Calculated properties

We ran r2SCAN on Ti3Fe2Zn [P4/mmm, No. 123] (under an applied pressure of 2.5 GPa) and found that its density of states within about 0.2 eV of the Fermi energy is 0.343 states/eV per atom.
When ordered Si0.5Ge0.5 [Amm2, No. 38] (strained +4.5% in shear between [100] and [001]) is calculated with Tersoff (force field), the strain energy per atom is 9.246 meV/atom and the shear stress σs is 3.077 GPa.
When K2Y2Se3S [Cm] is calculated with HSE06, the theoretical band-gap energy is 2.9 eV.
We ran HSE06 on Pt5InGe [P4/mmm, No. 123] and found that its theoretical band-gap energy is 0.0 eV.
We ran MACE-MPA-0 (machine-learned potential) on CoNi2Si3P6 [C2, No. 5] and found that its polycrystalline shear modulus in the Voigt-Reuss-Hill approximation is 24.01 GPa, its aggregate Young's modulus Y (VRH) is 65.14 GPa, its Γ-point frequency of the computational cell's topmost phonon branch is 354.5 cm-1, its ΔH_mix relative to NiSiP2 (P-4m2) and CoSiP2 (P-4m2) is -1.095 meV/atom, its Hill-averaged Poisson ratio is 0.357 and its aggregate compressional wave velocity VP is 5.379 km/s.
We ran BEEF-vdW on Ti3Mo2 [R-3m, No. 166] and found that its density of states within about 0.2 eV of the Fermi energy is 1.333 states/eV per atom.
When Ta2Nb3V [R-3m, No. 166] is calculated with PBEsol, the K0 is 197 GPa.
We ran LDA on TiWCoPt [Pmmm, No. 47] and found that its density of states within about 0.4 eV of the Fermi energy is 0.852 states/eV per atom.
We ran AK13 on AgAu2TeSe3Cl [Cm] (remark: doubtful) and found that its electron effective mass m* is 0.57 m₀.
We ran rev-vdW-DF2 on ordered K0.5Rb0.5LiTe [P4mm, No. 99] and found that its V/N is 31 Å3/atom.
When InGaNAs [P3m1, No. 156] is calculated with MACE-MPA-0 (machine-learned potential), the V/N is 20 Å3/atom.
When CsMnSe2 [I-4m2, No. 119] is calculated with r2SCAN, the lowest zone-center optical phonon frequency (negative if imaginary) is 64.24 cm-1.